crystal  space group  lab value  functional  remark  calculated bandgap energy [eV]
Cs3Ge2Cl9  P3m1, trigonal  -  HSE06  -  2.32
Pr2(I2O6)(IO3)4  P2_1/c, monoclinic  -  HSE06  4f levels left out  4.92
C29H29NO8S2  P1  -  HSE06  -  4.89
Ba2BiInSe5  Cmc2_1, orthorhombic  optical gap 1.4 eV (powder, 298 K, diffuse reflectance)  HSE06  -  1.78
CaLa3Cu4  P4/mmm  -  r2SCAN  -  0.00
Sr2Rh2CuGe3  Amm2, orthorhombic  -  r2SCAN  -  0.00
Sr2UTiS6  C2/m  -  HSE06  -  0.92
CaAgPO4  Cmcm, orthorhombic  -  GW (G₀W₀@r²SCAN)  -  4.54